We ran RPBE on a single Co adatom on uncoated TiC(100) (remark: the same calculation in r2SCAN+rVV10 missed its lab check on metal adatoms) and found that its energy of adsorption from the free atom (negative for stable adsorption) is -2.578 eV.

We ran r2SCAN+rVV10 on Pt/Pd(111) (single adatom) (remark: this method missed its lab check on metal adatoms; the slab's magnetism may be an artefact) and found that its energy of adsorption from the free atom (negative for stable adsorption) is -4.405 eV.

When a single Ru adatom on uncoated MgO(100) is calculated with r2SCAN+rVV10 (remark: this method missed its lab check on metal adatoms), the energy of adsorption from the free atom (negative for stable adsorption) is -1.332 eV.

When Cu/Ru(2 ML)/Ir(111) (single adatom, pseudomorphic film) is calculated with PBEsol (remark: the same calculation in r2SCAN+rVV10 missed its lab check on metal adatoms; the added element's arrangement is assumed), the energy of adsorption from the free atom (negative for stable adsorption) is -3.512 eV.

We ran PBEsol on Mo/Cu(111) (single adatom, 1.5% biaxial compression) (remark: the same calculation in r2SCAN+rVV10 missed its lab check on metal adatoms) and found that its energy of adsorption from the free atom (negative for stable adsorption) is -2.854 eV.

We ran r2SCAN+rVV10 on a single Ru adatom on 2 ML pseudomorphic Au/Ru(0001) (remark: this method missed its lab check on metal adatoms; the adatom is metastable, as it's lower once it enters or rearranges the surface; the added element's arrangement is assumed) and found that its energy of adsorption from the free atom (negative for stable adsorption) is -3.238 eV.

We ran PBEsol on Hf/Ta(110) (single adatom) (remark: the same calculation in r2SCAN+rVV10 missed its lab check on metal adatoms) and found that its energy of adsorption from the free atom (negative for stable adsorption) is -6.441 eV.

We ran PBEsol on Ag/Ti(0001) (single adatom) (remark: the same calculation in r2SCAN+rVV10 missed its lab check on metal adatoms; the program warned about an electronic state) and found that its energy of adsorption from the free atom (negative for stable adsorption) is -3.282 eV.

When an Mo adatom on Mo(100) is calculated with r2SCAN+rVV10 (remark: this method missed its lab check on metal adatoms; probably depends on the cell's size; the slab's magnetism may be an artefact), the energy of adsorption from the free atom (negative for stable adsorption) is -5.583 eV.

When a single Ag adatom on one layer of pseudomorphic Ag on W(110) is calculated with PBEsol (remark: the same calculation in r2SCAN+rVV10 missed its lab check on metal adatoms; the clean slab's structure differs between functionals; the added element's arrangement is assumed), the energy of adsorption from the free atom (negative for stable adsorption) is -2.598 eV.

We ran rev-vdW-DF2 on a single Ru adatom on monolayer h-BN (remark: the same calculation in r2SCAN+rVV10 missed its lab check on metal adatoms) and found that its energy of adsorption from the free atom (negative for stable adsorption) is -1.187 eV.

We ran PBEsol on Cu/Rh(111) (single adatom) (remark: the same calculation in r2SCAN+rVV10 missed its lab check on metal adatoms) and found that its energy of adsorption from the free atom (negative for stable adsorption) is -3.428 eV.

When a single Cu adatom on unpassivated W-terminated WC(0001) is calculated with r2SCAN+rVV10 (remark: this method missed its lab check on metal adatoms), the energy of adsorption from the free atom (negative for stable adsorption) is -3.822 eV.

When a single Pt adatom on Ag(111) is calculated with RPBE (remark: the same calculation in r2SCAN+rVV10 missed its lab check on metal adatoms), the energy of adsorption from the free atom (negative for stable adsorption) is -3.191 eV.

We ran HSE06+D3(BJ)//r2SCAN+rVV10 on one Cu adatom on H/Si(100)-(2×1) with H–Si–Si–H dimers (remark: the same calculation in r2SCAN+rVV10 missed its lab check on metal adatoms; the adatom is metastable, as it's lower once it enters or rearranges the surface; may depend on the cell and k-mesh) and found that its energy of adsorption from the free atom (negative for stable adsorption) is -1.191 eV.

We ran RPBE on Ru/Nb(110) (single adatom) (remark: the same calculation in r2SCAN+rVV10 missed its lab check on metal adatoms) and found that its energy of adsorption from the free atom (negative for stable adsorption) is -5.822 eV.

We ran r2SCAN+rVV10 on an adsorbed Ta monomer on TiN(111) with a full NH overlayer that continues the N sublattice (remark: this method missed its lab check on metal adatoms; the adatom is metastable, as it's lower once it enters or rearranges the surface; it has partly or wholly broken a bond of the surface; an idealized termination) and found that its energy of adsorption from the free atom (negative for stable adsorption) is -7.537 eV.

We ran HSE06+D3(BJ)//r2SCAN+rVV10 on an isolated Nb adatom on single-layer MoS2 (remark: the same calculation in r2SCAN+rVV10 missed its lab check on metal adatoms) and found that its energy of adsorption from the free atom (negative for stable adsorption) is -2.857 eV.

When a single Cu adatom on the Co(0001) surface whose outermost layer is one-quarter Pb is calculated with RPBE (remark: the same calculation in r2SCAN+rVV10 missed its lab check on metal adatoms; the added element's arrangement is assumed), the energy of adsorption from the free atom (negative for stable adsorption) is -2.387 eV.

We ran rev-vdW-DF2 on a single F adatom on bare α-Al2O3(0001) (remark: not checked against measurements) and found that its energy of adsorption from the free atom (negative for stable adsorption) is -3.838 eV.